DFT results

In2Al2P3As in R3m (+1% uniaxial strain along [0001]) was studied in GFN1-xTB (tight binding), where its volume equals 23.8 Å³/atom.
Within r²SCAN+D4, CdCl6Cs2Sr in Fm-3m (biaxial ε∥ = -0.8%, (110) plane) is found to have a computed smallest direct gap of 5.019 eV.